Simulation summary

Calculations on tetragonal KBaAl4Si4 (P4/mmm, tetragonal) with r2SCAN yield a bulk modulus B of 37 GPa.

With r2SCAN+rVV10, we obtain for BaTl4SnPo4 (R-3m) a bulk modulus B of 25 GPa.